Calculated properties

Task: estimate the PBEsol ΔSCF on r2SCAN+rVV10 geometries result for a C atom (in C5H13O2Si; bonded to 3 H and O; one of 2 alike) of the adsorbed product of the step O-H* + Si(nPr)(OMe)3 → O-Si(nPr)(OMe)2* + MeOH on a-SiO2 (4.1 OH/nm²) (coverage 0.69 per nm²) (remark: its lab check passed, but had no case like this; one small patch, and a learned potential made the glass; the surface is metastable, as it has a lower form; the product may have lower forms).
Answer: core-level C 1s binding energy (from the vacuum level of the adsorbate-free surface, calibrated to one measured line) 292.43 eV